Computed values

rhombohedral GeTe, silver in an interstitial position (Ag(i)); r2SCAN+rVV10; distance from the Ag atom to its nearest neighbour, Ge (charge -1) 2.49 Å
gas-phase reaction Sn(tBu)(NMe2)3 → SnH(NMe2)3 + Me2C=CH2; transition-state theory on PBE0-D3(BJ) (remark: not checked against measurements); log10 of the high-pressure rate constant in s⁻¹ (200 °C) -19.6; log10 of the high-pressure rate constant in s⁻¹ (300 °C) -13.8; log10 of the high-pressure rate constant in s⁻¹ (400 °C) -9.7